crystal	space group	system	method	remark	result
sapphire (aluminum(III) oxide)	-	substitutional zinc on the aluminum site paired with substitutional carbon on the oxygen site, charge +2, spin 1/2, about C1 symmetry, nucleus: Zn with 3 O at 1.85 to 2.13 Å and 1 C at 2.11 Å, part of the defect, 2.11 Å from the atom with the most spin	HSE06 hybrid DFT	-	zinc-67 nuclear quadrupole coupling constant (NQCC) -29.4 MHz; η_EFG 0.84; Voronoi spin population of the atom 0.047 electrons; Ns↑ − Ns↓ in the atom's PAW sphere 0.011 electrons; atomic p spin population ρp (PAW sphere) 0.018 electrons; integrated d spin density inside the atomic PAW sphere 0.012 electrons
cubic yttrium sesquioxide	-	substitutional zinc on the yttrium site, charge -2, spin 1/2, on the Y site with 6 O at a mean 2.28 Å, about C1 symmetry, nucleus: Zn with 3 O at 2.00 to 2.07 Å, part of the defect and with the most spin	PBEsol on HSE06 geometries	this charge is never the stable one	zinc-67 nuclear quadrupole coupling constant (NQCC) 30.5 MHz; Voronoi spin population of the atom 0.306 electrons
wurtzite AlN	P63mc	Ge on Al's site next to Zn on Al's site, charge +1, spin 1/2, about C1 symmetry, nucleus: Zn with 4 N at 1.95 to 2.22 Å, part of the defect, 2.22 Å from the atom with the most spin	HSE06 hybrid DFT	-	zinc-67 nuclear quadrupole coupling constant (NQCC) 52.1 MHz; η_EFG 0.19; Voronoi spin population of the atom 0.047 electrons; Ns↑ − Ns↓ in the atom's PAW sphere -0.012 electrons; atomic p spin population ρp (PAW sphere) 0.017 electrons; integrated d spin density inside the atomic PAW sphere 0.044 electrons
zinc monoxide (ZnO)	-	substitutional rhodium on the zinc site, charge +2, spin 1/2, about Cs symmetry, nucleus: Zn with 4 O at 1.94 to 2.00 Å, 3.4 Å from the atom with the most spin, mean of 2 alike	PBEsol on HSE06 geometries	-	zinc-67 nuclear quadrupole coupling constant (NQCC) 18.0 MHz; Voronoi spin population of the atom 0.015 electrons
gallium mononitride (GaN)	-	substitutional zinc on the gallium site paired with substitutional aluminum on the gallium site, charge 0, spin 1/2, about C1 symmetry, nucleus: Zn with 4 N at 1.98 to 2.24 Å, part of the defect, 2.24 Å from the atom with the most spin	PBEsol on HSE06 geometries	-	zinc-67 nuclear quadrupole coupling constant (NQCC) 38.5 MHz; Voronoi spin population of the atom 0.034 electrons
indium gallium zinc oxide (InGaZnO4)	P2/m	oxygen vacancy defect paired with an oxygen vacancy defect, Ga and Zn ordered in rows, charge +1, spin 1/2, on the O site with 3 In and 1 Zn at a mean 2.12 Å and the O site with 3 In and 1 Zn at a mean 2.12 Å, about C2h symmetry, nucleus: Zn with 4 O at 1.93 to 2.17 Å, 3.75 Å from the atom with the most spin, mean of 2 alike	PBEsol on HSE06 geometries	this charge is never the stable one	zinc-67 nuclear quadrupole coupling constant (NQCC) 31.1 MHz; Voronoi spin population of the atom 0.053 electrons
β-gallium sesquioxide	C2/m	substitutional zinc on the gallium site paired with substitutional aluminum on the gallium site, charge +1, spin 1, on the Ga site with 4 O at a mean 1.84 Å and the Ga site with 6 O at a mean 2.00 Å, about C1 symmetry, nucleus: Zn with 4 O at 1.85 to 2.02 Å, part of the defect, 2.02 Å from the atom with the most spin	PBEsol on HSE06 geometries	-	zinc-67 nuclear quadrupole coupling constant (NQCC) -25.0 MHz; Voronoi spin population of the atom 0.026 electrons